Computed values

r²SCAN on r²SCAN+rVV10 geometries run on β-Si3N4(0001) slab terminated by 6.0 NH2 and 6.0 NH per square nanometer of surface, adsorbed product of the step N-SiCl3* + N2H4 → N-SiCl2(NHNH2)* + HCl (earlier: SiCl4 binds at N-H and loses Cl as HCl), adsorbed at an areal density of 0.67/nm² (remark: the product may have lower forms) finished: change in the vacuum energy level from the adsorbate-free to the adsorbate-covered surface = 0.26 eV
r²SCAN on r²SCAN+rVV10 geometries run on bare, unpassivated (001) surface of the monoclinic polymorph of HfO2, intact adsorbed NF3, adsorbed at an areal density of 0.95/nm² (remark: the surface is metastable, as it has a lower form; at best metastable, as a reacted form is lower) finished: change in the vacuum energy level from the adsorbate-free to the adsorbate-covered surface = -0.53 eV